| Formula | Symmetry | System | Method | Remark | Lowest plasmon energy ħω_p (highest-conductivity or averaged polarization) [eV] |
|---|---|---|---|---|---|
| orthorhombic sodium tin antimonide Na₃SnSb₂ | Cmmm | - | r2SCAN+rVV10, for the best-conducting or the mean polarisation | - | 3.46 |
| CoTeSeCl | C2/m | - | r2SCAN+rVV10, for the best-conducting or the mean polarisation | - | 21.66 |
| PdCdSb | F-43m | - | r2SCAN, for the best-conducting or the mean polarisation | above a zero of ε1 at 1.78 eV that is too damped to count | 12.28 |
| cubic intermetallic Sr₆PdPt | Fm3̄m | wavelength: 633, thickness: 10 | PBE, for the best-conducting or the mean polarisation | - | 4.68 |
| Ta2BSe2 | R-3m | - | r2SCAN+rVV10, for the best-conducting or the mean polarisation | - | 21.87 |
| purple plague (AuAl2) | Fm-3m | wavelength: 633, thickness: 10 | PBEsol, for the best-conducting or the mean polarisation | - | 2.02 |
| Lu4NH4 | P-3m1 | wavelength: 633, thickness: 10 | PBE, for the best-conducting or the mean polarisation | - | 15.56 |
| BaSrPt2P2 | P-3m1 | wavelength: 544, thickness: 10 | r2SCAN+rVV10, for the best-conducting or the mean polarisation | - | 3.23 |
| monoclinic Br2 Mo1 O1 | C2/m | - | r2SCAN, for the best-conducting or the mean polarisation | - | 2.13 |
| Zr3Pt | Pm-3n | wavelength: 633, thickness: 10 | r2SCAN, for the best-conducting or the mean polarisation | - | 13.22 |
| Pt3Al | Pm-3m | - | r2SCAN, for the best-conducting or the mean polarisation | - | 18.88 |
| Mg2RuZn | Fm-3m | - | r2SCAN, for the best-conducting or the mean polarisation | - | 14.09 |